Simulation summary

r2SCAN gives NiTiSi₂(100) surface (Pmn2₁) (7.6 Å film) an electronic density of states near the Fermi level (within about 0.2 eV) of 0.414 states/eV per atom. SevenNet-0 (machine-learned potential) predicts that Ta₂LiNaO₆ (R3) has a V/N of 12.4 A^3/atom. PBEsol predicts that ordered Ba₀.₅Ca₀.₅(110) surface (Pm3̄m) (16.4 Å film) has an average nearest-neighbor distance of 3.922 Å, an extent of the slab's atomic coordinates along the surface normal of 13.13 Å and a shortest interatomic distance of 3.845 Å. PBE predicts that a 2D sheet of ReVSeS₃ (remark: doubtful) has an electron affinity χ of 4.17 eV. PBEsol predicts that a copper-for-cobalt substitution in NiCo₃Si₈ (Pm3̄m) (1 in 6) has an electronic density of states near the Fermi level (within about 0.4 eV) of 0.201 states/eV per atom. RPBE predicts that RuSeTe (Pmn2₁) has a me* of 0.75 mₑ. PBEsol gives ordered Ga₀.₅Al₀.₅Sb(112̄0) surface (R3m) (8.7 Å film) an E_surf of 0.59 J/m^2. PBE gives a neutral vacancy on the niobium sublattice in Ti₃NbSi₄ (Pmmm) (32-atom cell) a mean outward relaxation of the nearest neighbours around the defect of -0.069 Å and a displacement d_max of the most displaced host atom of 0.101 Å. PBEsol gives Cd₄ZnMgO₆ (Cm) a theoretical density of 6.015 g/cm³, an average nearest-neighbor distance of 2.044 Å, a unit-cell parameter a of 6.076 Å, a unit-cell parameter b of 10.53 Å, a c lattice constant of 5.481 Å and a conventional unit-cell parameter β of 90.07 °. r2SCAN gives a neutral vacancy on the zinc sublattice (site 1 of 2) in Zn₂CdMg₂O₅ (Cm) (30-atom cell, from the pure elements) a formation energy E_f of 6.42 eV. PBE+D3 predicts that the (10-10) surface of KAgBr2 (P-3m1) (7.3 Å film) (remark: doubtful: it includes the strain energy of another functional's geometry) has an E_surf of 0.24 J/m^2. HSE06+D3(BJ) predicts that a sheet of Sb2Te3 (R-3m) (2 layers) has a calculated lowest direct band-gap energy E_dir of 0.626 eV. PBE predicts that NiZrSi₂(100) surface (Pmn2₁) (5.8 Å film) (remark: doubtful: it includes the strain energy of another functional's geometry) has an E_surf of 1.48 J/m^2. PBEsol predicts that the (010) surface of Hf2Ta3C5 (Immm) (6.8 Å film) has an E_surf of 1.79 J/m^2. GFN1-xTB (tight binding) predicts that B₂NP (Cm) has a me* of 2.22 mₑ. r2SCAN predicts that a neutral vacancy on the potassium sublattice in Be₂KBO₃F₂ (R32) (36-atom cell) has a mean outward relaxation of the nearest neighbours around the defect of 0.167 Å and a displacement d_max of the most displaced host atom of 0.175 Å. PBEsol gives a neutral vacancy on the nitrogen sublattice (next to 3 Si) in ordered Ge₁.₅Si₁.₅N₄ (P6̄) (28-atom cell) a mean outward relaxation of the nearest neighbours around the defect of -0.082 Å and a displacement d_max of the most displaced host atom of 0.085 Å. PBEsol gives a sulfur-for-chlorine substitution (next to 1 Li) in InLiCs₂Cl₄ (P4mm) (1 in 16) an energy of substitution of 3.46 eV. PBE predicts that the (100) surface of MnVO4 (Pmn21) (5.7 Å film) has a net magnetization of 0.67 μ_B/atom. PBEsol gives In₂RuLi(110) surface (Fm3̄m) (11.4 Å film) an electronic density of states near the Fermi level (within about 0.2 eV) of 0.557 states/eV per atom. LDA predicts that FeW₂B₂ (Immm) has an electronic density of states near the Fermi level (within about 0.4 eV) of 0.587 states/eV per atom. LDA predicts that a neutral vacancy on the arsenic sublattice (site 4 of 7) in Al₃Ga₄As₇ (Cm) (28-atom cell) has a mean outward relaxation of the nearest neighbours around the defect of -0.233 Å and a displacement d_max of the most displaced host atom of 0.909 Å. PBE predicts that neutral antisite tin on the germanium sublattice (site 3 of 7) in ordered Sn₀.₁₂₅Ge₀.₈₇₅ (P3m1) (32-atom cell, Sn-rich) (remark: doubtful) has a formation energy E_f of 0.22 eV. r2SCAN gives Al₂In₂CdZnO₈ (Imm2) (remark: doubtful) a hole effective mass (harmonic mean over directions) of 1.671 mₑ. PBE predicts that SnTiZrSiO₈ (I4̄m2) has a V/N of 11.8 A^3/atom. PBE+D3(BJ) predicts that a sheet of Pt3Se4Te2 (P3m1) (1 layer) (remark: doubtful) has a work function Φ of 4.77 eV. PBEsol gives tetragonal perovskite HfSrO₃(100) surface (11.4 Å film) a valence band maximum below the vacuum level of 6.09 eV. HSEsol gives a neutral Mg-on-Te antisite in MgHgSeTe (R3m) (28-atom cell) a calculated max. energy gap near EF of 0.885 eV, a calculated gap between the highest occupied and lowest unoccupied levels of 0.000 eV and a highest spin magnetic moment among all atomic sites of 0.099 Bohr magnetons. PBE gives Mg₃S₂Te (P31m) a me* of 0.25 mₑ. MACE-MPA-0 (machine-learned potential) predicts that AlMn₃C (Pm3̄m) has a V/N of 11.3 A^3/atom. SevenNet-0 (machine-learned potential) predicts that neutral antisite indium on the gallium sublattice (site 1 of 2) in AlGa₂In₂P₅ (Cm) (30-atom cell, from the pure elements) has a formation energy E_f of 0.39 eV. r2SCAN predicts that Sc₂CSe(112̄0) surface (R3m) (11.4 Å film) has an E_surf of 0.18 J/m^2.